First-principles data

[vdW-DF2] H₂Se over Ru(0001) partly covered by a (2×2) O adlayer of one-quarter monolayer in hcp threefold hollows, adsorbed without dissociation, 0.99/nm² (remark: at best metastable, as a reacted form is lower in r2SCAN+rVV10): shortest adsorbate–surface Se–Ru distance = 2.68 Å